DFT results

With r²SCAN on r²SCAN+rVV10 geometries, we obtain for a free-standing (112) film of 8 cation layers cut from tetragonal (P42/nmc) ZrO2 (indexed on a 3.6 × 3.6 × 5.2 Å cell, with 1 HF taken up on each face per 37 Å² cell) (remark: not checked against measurements; it may have no barrier to the lower form; only metastable) a surface energy (mean of both faces, relative to the crystal and free HF at 0 K) of 0.5 J/m2, an energy above the monoclinic bulk (space group P21/c), with HF referenced to the free molecule at 0 K of 217.0 meV per cation and an energy of adsorption on the initially bare film, per HF (negative when energetically favoured) of -2.854 eV.